According to PET-OMat-S (machine-learned potential), Ti4Se3S (C2) (remark: without LO-TO splitting) has an ω_max(Γ) of 317 cm-1.

According to r²SCAN, W6Ru7 (R-3m) (remark: without LO-TO splitting) has an ω_max(Γ) of 321 cm-1.

At the GGA-PBEsol level, Fr3RbCu4 (Pmmm) (remark: without LO-TO splitting) shows an ω_max(Γ) of 79 cm-1.

According to SevenNet-l3i5 (machine-learned potential), VNiSi (P63/mmc) (remark: without LO-TO splitting) has an ω_max(Γ) of 397 cm-1.

According to HSE06, V3PdN (Pm-3m) (remark: without LO-TO splitting) has an ω_max(Γ) of 745 cm-1.

At the MACE-MPA-0 (machine-learned potential) level, VAg6In (P4/mmm) (remark: not the ground state; without LO-TO splitting) shows an ω_max(Γ) of 150 cm-1.

According to GGA-PBEsol, NbMnIrAl (F-43m) (remark: without LO-TO splitting) has an ω_max(Γ) of 317 cm-1.

According to GGA-PBEsol, NaAuSe (P63/mmc) (remark: without LO-TO splitting) has an ω_max(Γ) of 153 cm-1.

According to MACE-MPA-0 (machine-learned potential), MnFePdNi5 (Amm2) (remark: without LO-TO splitting) has an ω_max(Γ) of 267 cm-1.

At the PET-MAD-S 1.6 (machine-learned potential) level, Ti2TaIr (Ama2) (remark: without LO-TO splitting) shows an ω_max(Γ) of 315 cm-1.

According to r²SCAN, Lu3Pb7 (Cmmm) (remark: without LO-TO splitting) has an ω_max(Γ) of 111 cm-1.

At the r²SCAN level, H-type La2Si2O7 (P-1) (-1.5% uniaxial strain along [010]) (remark: without LO-TO splitting) shows an ω_max(Γ) of 1035 cm-1.

According to SevenNet-0 (machine-learned potential), CaAuBi (P63/mmc) (remark: without LO-TO splitting) has an ω_max(Γ) of 120 cm-1.

At the PET-OMat-S+D3(BJ) (machine-learned potential) level, C7H6N4S (P-1) (remark: without LO-TO splitting) shows an ω_max(Γ) of 3076 cm-1.

At the r²SCAN level, Sc4InGaN2 (P-6m2) (remark: without LO-TO splitting) shows an ω_max(Γ) of 460 cm-1.

According to HSE06, TiAg2Al (P4/mmm) (cell parameters taken from TiCu2Al) (remark: without LO-TO splitting) has an ω_max(Γ) of 346 cm-1.

At the PET-OMat-S (machine-learned potential) level, FeRh4AuGa2 (P4/mmm) (remark: without LO-TO splitting) shows an ω_max(Γ) of 238 cm-1.

According to MACE-MPA-0 (machine-learned potential), Nb3Ru5Ir4 (Pmmm) (remark: without LO-TO splitting) has an ω_max(Γ) of 203 cm-1.

At the PET-OMat-S (machine-learned potential) level, TiSn4C5 (P3m1) (remark: without LO-TO splitting) shows an ω_max(Γ) of 691 cm-1.

According to GGA-PBEsol, GdAuOSe (P4/nmm) (remark: without LO-TO splitting) has an ω_max(Γ) of 474 cm-1.

According to GGA-PBEsol, Ag2CuIn (P3m1) (remark: without LO-TO splitting) has an ω_max(Γ) of 195 cm-1.

At the HSEsol level, LuNb2Al4 (I4/mmm) (remark: without LO-TO splitting) shows an ω_max(Γ) of 407 cm-1.

According to r²SCAN, Li5AgCu (Imm2) (remark: without LO-TO splitting) has an ω_max(Γ) of 403 cm-1.

According to PET-OMat-S (machine-learned potential), TiMnIrNi (P42/mmc) (remark: without LO-TO splitting) has an ω_max(Γ) of 275 cm-1.

According to MACE-MPA-0 (machine-learned potential), Fe5Co2Pt (I-4m2) (remark: without LO-TO splitting) has an ω_max(Γ) of 264 cm-1.

According to HISS, ReFeRhGe (F-43m) (remark: doubtful; without LO-TO splitting) has an ω_max(Γ) of 207 cm-1.

At the PET-OMat-S+D3(BJ) (machine-learned potential) level, Sn3Zr2SSe9 (P3m1) (remark: without LO-TO splitting) shows an ω_max(Γ) of 311 cm-1.

At the HSE06+D3(BJ) level, C2H6N10S2 (P-1) (under an applied pressure of 1.5 GPa) (remark: without LO-TO splitting) shows an ω_max(Γ) of 3112 cm-1.

At the EAM (force field) level, W16AgAu (C2/m) (remark: without LO-TO splitting) shows an ω_max(Γ) of 229 cm-1.

At the GGA-PBEsol level, LaTaP2 (R-3m) (remark: without LO-TO splitting) shows an ω_max(Γ) of 357 cm-1.

According to MACE-MPA-0 (machine-learned potential), BaIrGeO6 (P312) (remark: without LO-TO splitting) has an ω_max(Γ) of 645 cm-1.

According to EAM (force field), PtCuNi (P3m1) (remark: without LO-TO splitting) has an ω_max(Γ) of 274 cm-1.